r²SCAN-D4//ωB97X-D3(BJ) predicts that gaseous SiH3(OCH2CF3) (name: (2,2,2-trifluoroethoxy)silane) (remark: not checked against measurements; the ion is at best metastable) has an adiabatic electron affinity of -0.44 eV and an anion vertical detachment energy of 1.31 eV.